First-principles data

Compound & Space group & Method & Remark & Excess enthalpy over a mechanical mixture of P3m1 ZnGeCS and P3m1 ZnSiCS [meV/atom] \\
\hline
Zn3SiGe2C3S3 & P31m, no. 157 & WC & doubtful: it includes the strain energy of another functional's geometry & -8.194 \\